First-principles data

interstitial H defect in the near-interface region of a SiO₂/4H-SiC(112̄0) stack, depth of 1.8 Å in amorphous SiO₂ from interface 1, 1 O neighbor(s) in charge state +1, 1 O neighbor(s) in charge state -1
functional: HSE06
remark: one site in one model; its rebonding leaves an atom further out short of a bond; the defect moves or rebonds away from this site; the H stays a proton, with its electrons on the stack's own atoms; its depth differs with its charge; this method missed its lab check
effective U for charge state 0: -0.76 eV

silicon, tellurium–zinc complex (Te(Si)–Zn(Si)), most stable geometry for each charge state
functional: r²SCAN
V_rel (q = +1, EF = VBM): 14.5 Å3
relaxation volume in charge state +1 with the Fermi level at the conduction band minimum: 11.7 Å3
lower bound over defect orientations of the formation energy change per unit tensile biaxial strain in the (001) plane, charge +1, Fermi level at VBM: -140 meV/%
maximum dE_f/dε over defect orientations for biaxial tensile strain in the (001) plane, q = +1, EF at the VBM: -97 meV/%
strain derivative of the defect formation energy for uniaxial stress along [110] (tensile strain positive), charge state +1, EF at the VBM, minimum over defect orientations: -86 meV/%
max. dE_f/dε over orientations (uniaxial stress ∥ [110], tensile ε > 0, q = +1, EF = E_VBM): -24 meV/%

non-crystalline In-Zn oxide of metal composition In:Zn = 5:1, In atom (bonded to 5 O; 3.63 Å from the defect) at interstitial H (charge -1; as H on metal; nearest metals In at 1.8 Å, In at 1.9 Å, Zn at 2.2 Å, Zn at 3.5 Å and In at 3.5 Å)
functional: LAK on r²SCAN geometries
remark: such values missed their lab check, which had only other elements; a learned potential made the glass; usually not the lowest form at this charge
indium-115 quadrupolar coupling C_Q: 325 MHz

hexagonal MoS₂ (2H, P63/mmc) with 6.25% Sb occupancy of the S site (2.3×10²¹ Sb atoms/cm³), layered bulk crystal, periodic neutral dopants, pristine r2SCAN+rVV10 cell, no SOC
functional: HSE06 on r²SCAN+rVV10 geometries
remark: not checked against measurements; unreliable, as the coarse k-mesh may polarize the carriers falsely; its carriers just fill a band of the ordered array, and might be free in a random alloy
valence band edge spin splitting (minority minus majority): 0.079 eV
CB edge exchange splitting (minority spin minus majority spin): 0.050 eV

gaseous NbF4Cl, name: chlorotetrafluoroniobium
functional: G0W0@ωB97X-D3(BJ)//ωB97X-D3(BJ)
remark: not checked against measurements
binding energy of occupied level 1, counted from the highest, with levels of like energy grouped: 13.1 eV
binding energy of occupied level 2, counted from the highest, with levels of like energy grouped: 13.4 eV
binding energy of occupied level 3, counted from the highest, with levels of like energy grouped: 14.5 eV
binding energy of occupied level 4, counted from the highest, with levels of like energy grouped: 14.9 eV
binding energy of occupied level 5, counted from the highest, with levels of like energy grouped: 15.3 eV
binding energy of occupied level 6, counted from the highest, with levels of like energy grouped: 15.5 eV

bare monoclinic ZrO2(-111), surface Zr atom (bonded to 6 O, and to C of the adsorbate; 0.9 Å below the adsorbate-free surface's top heavy atom) beside intact adsorbed GaEt3, coverage 0.75 per nm²
functional: r²SCAN+rVV10
minimum bond distance r_min(Zr–O): 2.03 Å
maximum Zr–O bond length: 2.28 Å
Zr(surface)-C(adsorbate) bond distance: 2.86 Å

wurtzite ZnO [P63mc], Cu on Zn's site next to Li on Zn's site, charge 0, spin 1, about Cs symmetry, nucleus: O with 1 Cu at 1.90 Å and 3 Zn at 2.02 to 2.04 Å, 1.9 Å from the atom with the most spin, mean of 2 alike
functional: r²SCAN on HSE06 geometries
remark: in a test radical the isotropic part was over 25% off the all-electron value
isotropic hyperfine interaction with the oxygen-17 nucleus: -25.9 MHz
anisotropic ¹⁷O hyperfine coupling constant b (A∥ = a + 2b): -15.2 MHz

gaseous LuMe, name: methyllutetium
functional: binary-encounter-Bethe (BEB) theory on G0W0 levels//ωB97X-D3(BJ)
remark: not checked against measurements
maximum total electron ionization cross section σ_max: 9.38 Å²
electron energy at which the ionization cross section peaks: 63 eV

the reactant complex of the gas-phase protolysis Cu(hfac)(vtms) + CH3OH → Cu(CH3O)(vtms) + Hhfac, singlet; Hhfac: hexafluoroacetylacetone (enol), hfac: hexafluoroacetylacetonate, vtms: vinyltrimethylsilane, SiC5H12
functional: ωB97X-D3(BJ)
entropy with respect to the infinitely separated reactants (298 K, 1 bar): -152.2 J/(mol K)
sum of Hirshfeld charges on the atoms of the first reactant: -0.07 e

the 180° domain wall on (11-20) in R3c LiNbO3, the Y wall, at -3% biaxial strain across the polar axis
functional: r²SCAN
remark: not checked against measurements
σDW: 192.8 mJ/m²
ΔP (across the wall): 179.9 μC/cm²

gas-phase abstraction Ru(acac)3 + OH → Ru(CH3C(O)CHC(CH2)O)(acac)2 + H2O, acac: acetylacetonate
functional: r²SCAN-D4//ωB97X-D3(BJ)
remark: the same calculation in ωB97M-V missed its lab check on transition metals' reaction enthalpies
enthalpy of reaction at 298 K: -121.3 kJ/mol

substitutional titanium on an zirconium site in a-Zr₄₁Si₁₁N₄₈, averaged over the different sites
functional: PBEsol on r²SCAN geometries
remark: not checked against measurements; a learned potential made the glass; sites were chosen for an easy hop of the host's atom
solute–vacancy binding energy for an adjacent Zr vacancy (positive = attraction): -0.16 eV
barrier to jump into a neighbouring Zr vacancy: 1.83 eV
activation energy of the vacancy hop relative to that of Zr itself (difference in barriers minus vacancy binding): -0.04 eV

hydroxylated β-Ga2O3(010), with 5.8 terminal OH and 5.8 bridging OH per nm², reaction O-H* + SiCl4 → O-SiCl3* + HCl (first ligand exchange), 1.37 nm² cell
functional: transition-state theory on RPBE//r²SCAN+rVV10
remark: r2SCAN+rVV10 missed its lab check on barriers; a higher saddle may lie on the way
log10 of the barrier-crossing rate in s⁻¹ per vacant site from the gas phase at 100 °C and 1 Torr: -11.8
log10 of the barrier-crossing rate in s⁻¹ per vacant site from the gas phase at 200 °C and 1 Torr: -9.1
log10 of the barrier-crossing rate in s⁻¹ per vacant site from the gas phase at 300 °C and 1 Torr: -7.3
log10 of the barrier-crossing rate in s⁻¹ per vacant site from the gas phase at 400 °C and 1 Torr: -6.1

uncovered (111) face of aluminum, surface Al atom (bonded to 7 Al, and to C of the adsorbate; 0.2 Å above the adsorbate-free surface's top heavy atom) beside the adsorbed product of the step OMe* → H2C=O* + H* (earlier: OMe is adsorbed alone), 0.91 nm⁻² coverage
functional: RPBE ΔSCF on r²SCAN+rVV10 geometries
remark: its lab check passed, but had no case like this; the product may have lower forms
Al 2p3/2 binding energy (referenced to the Fermi level, calibrated to one measured line): 72.71 eV
Al 2p3/2 core-level shift with respect to the substrate line: 0.07 eV

iridium [Fm3̄m, No. 225], cleavage along the (210) plane, cut across the 0.86 Å interlayer gap
functional: r²SCAN
rigid decohesion energy at an opening of 0.15 Å: 0.208 J/m²
rigid decohesion energy at an opening of 0.3 Å: 0.693 J/m²
rigid decohesion energy at an opening of 0.45 Å: 1.290 J/m²
rigid decohesion energy at an opening of 0.5 Å: 1.497 J/m²
rigid decohesion energy at an opening of 0.6 Å: 1.909 J/m²
rigid decohesion energy at an opening of 0.8 Å: 2.696 J/m²

molybdenum mononitride [Pnma, No. 62], Heᵢ migration, fastest direction: [010]
functional: r²SCAN+rVV10 + harmonic transition-state theory on rescaled r²SCAN geometries and vibrations
remark: not checked against measurements; most of the impurity would be trapped at vacancies, so a measured diffusivity would be lower
log₁₀ D (D in m²/s) at 100 °C: -20.6
log₁₀ D (D in m²/s) at 400 °C: -14.3
log₁₀ D (D in m²/s) at 800 °C: -11.4
apparent activation energy of the diffusion coefficient at 400 °C: 1.05 eV
log₁₀ of the diffusivity prefactor in m²/s at 400 °C: -6.4

Ti adatom on Ru(101̄0)
functional: transition-state theory on RPBE with PBEsol's prefactor
remark: the same calculation in r2SCAN+rVV10 missed its lab check on barriers; the program warned about an electronic state; the slab's magnetism may be an artefact
hop frequency per pathway in the easiest direction at 25 °C: 8.7e+10 s⁻¹
hop frequency per pathway in the easiest direction at 100 °C: 1.9e+11 s⁻¹

amorphous In-Ga-Zn oxide (In:Ga:Zn = 3:2:1), O atom (bonded to 2 In, 1 Ga and 1 Zn; 2.47 Å from the defect) at interstitial H (charge +1; as a hydroxyl; nearest metals Ga at 2.4 Å, Ga at 2.6 Å, Ga at 2.6 Å, In at 2.6 Å and In at 2.9 Å)
functional: LAK on r²SCAN geometries
remark: such values missed their lab check; a learned potential made the glass
C_Q(¹⁷O): 2.67 MHz

non-crystalline In-Zn oxide of metal composition In:Zn = 1:5, 60 Zn atoms, defect-free, melt-quenched sample 3
functional: r²SCAN with semicore states
remark: such values missed their lab check; a learned potential made the glass
mean absolute ⁶⁷Zn NQCC (C_Q) over all Zn nuclei: 21.1 MHz
magnitude of the ⁶⁷Zn quadrupole coupling constant C_Q averaged over the 53 atoms with 4 O nearest neighbors: 20.4 MHz
magnitude of the ⁶⁷Zn quadrupole coupling constant C_Q averaged over the 6 atoms with 5 O nearest neighbors: 21.4 MHz

amorphous oxide with a metal composition of In:Ga:Zn = 3:1:1, In atom (bonded to 5 O; 3.80 Å from the defect) at an O vacancy holding one H (charge -1; as H on metal; the missing O was bonded to 2 In and 2 Zn; nearest metals Zn at 1.8 Å, Zn at 1.9 Å, In at 2.1 Å, In at 2.6 Å and Zn at 3.7 Å)
functional: r²SCAN
remark: not checked against measurements; a learned potential made the glass; it may ionize in a larger cell; metals trap two of the electrons, and in HSE06 such forms are almost never as stable as charge +1; without the cell's charged background, about 0.2 eV higher per unit of positive charge; with the core hole its sign may differ
In 1s XPS binding energy shift (initial-state approximation) referenced to the mean of all In sites in the defect-free film: -0.04 eV
initial-state In 1s core-level binding energy shift relative to the same atom in the defect-free structure: 0.10 eV

elementary step CH₂CHNH₂* + * → CHCHNH₂* + H* on Ni₂Al₃(101̄1) with Al termination
functional: harmonic transition-state theory on rev-vdW-DF2
remark: this method missed its lab check on barriers; a much lower path may exist
log10(kf/s⁻¹) at 200 °C: -1.4
log10(kf/s⁻¹) at 300 °C: 1.2
log10(kf/s⁻¹) at 400 °C: 3.1
log10 of the site-normalized backward rate constant in s⁻¹ at unit coverages, 300 °C: 1.6
log10 of the reactive uptake coefficient per gas-surface collision at T = 300 °C: 0.0

gas-phase reaction BBr₃ + PH₃ → BBr₂PH₂ + HBr
functional: transition-state theory with Eckart tunneling on CCSD(T)//ωB97X-D3(BJ)
remark: the same calculation in ωB97M-V missed its lab check on rates; its basis overbinds saddles with such heavy atoms, so the barrier is probably too low
log10 k at 100 °C (high-pressure limit, k in cm³ molecule⁻¹ s⁻¹): -28.8
log10 k at 200 °C (high-pressure limit, k in cm³ molecule⁻¹ s⁻¹): -25.5
log10 k at 300 °C (high-pressure limit, k in cm³ molecule⁻¹ s⁻¹): -23.3
log10 k at 400 °C (high-pressure limit, k in cm³ molecule⁻¹ s⁻¹): -21.6

hydrogenated amorphous SiC with 42 atomic percent hydrogen (simulated as Si₄₀C₄₄H₆₀), reaction Si-H + H2S → Si-SH + H2 of one molecule with one Si-H bond, for one reaction site picked to give a low-energy transition state, where H bonded to 1 Si is displaced from Si bonded to 1 H and 3 C, breaking a 1.49 Å bond
functional: PBE0-D3(BJ) on r²SCAN+rVV10 geometries
remark: the same calculation in r2SCAN+rVV10 missed its lab check on reaction energies; the glass is a bond-switching model
reaction energy (relative to the gas-phase molecule and pristine glass, by-product in the gas phase, negative if exothermic): -0.46 eV

the reaction SiH3Cl* → SiH3* + Cl* on Si-terminated C54-TiSi2(111) precovered with 15.4 F per nm², 1.36 nm² cell
functional: RPBE//rev-vdW-DF2
remark: the layer has a lower arrangement that the search missed; the barrier may be too high, as the path starts above the reactants' lowest state; the surface itself rearranges; counts from the reactant's rearranged layer; the top may be too high, as its layer is in a higher form than the reactant's; may include a further rebuilding of the surface
apparent activation barrier, referenced to the gas-phase reactant: 3.03 eV